First-principles data

Q: What does r2SCAN meta-GGA give for K4O9Si3Sr [Ama2, #40]?
A: The mean electronic permittivity is 2.53.

Q: What does r2SCAN and r2SCAN+rVV10 give for CaPo [Fm-3m]?
A: The highest polar longitudinal frequency is 199 cm-1.